Simulation summary

## gas-phase silyl group transfer between MoO2I2 and SiHCl3 producing MoO2(SiCl3)I and HI
ωB97X-D3(BJ) results
length of the reacting Mo–I bond in the first reactant: 2.57 Å
MBO of the reacting Mo–I bond in reactant 1: 1.12
first reactant's Hirshfeld charge on molybdenum: 0.75 e
d(H–Si) of the reacting bond in the second reactant: 1.47 Å
MBO(H–Si) for the reacting bond in the second reactant: 0.94

## reactant complex of the gas-phase ligand exchange MoO2I2 + Al(N(CH3)2)3 → MoO2(N(CH3)2)I + Al(N(CH3)2)2I, singlet
ωB97X-D3(BJ) results
d(Mo–I) for the bond broken by the reaction: 2.67 Å
MBO(Mo–I) for the bond broken during the reaction: 1.10
d(Al–N) for the bond broken by the reaction: 1.98 Å
MBO(Al–N) for the bond broken during the reaction: 0.52
r(Mo–N) for the bond made in the reaction: 2.17 Å
MBO(Mo–N) for the bond formed during the reaction: 0.65